DFT results

## third transition state in the aqueous cleavage of the Hf-O bond of Hf(OH)3-OZr(OH)3 (a cluster model of doped or mixed HfO2) by HF with H3O⁺, 3 further explicit waters, etchant at 1 mol/L, its parts already together, a path on which the metal first binds the new group; at this point: Hf-O breaks
ωB97M-V/SMD//B3LYP-D4 results
WBI of the Hf–O bond to the leaving group: 0.12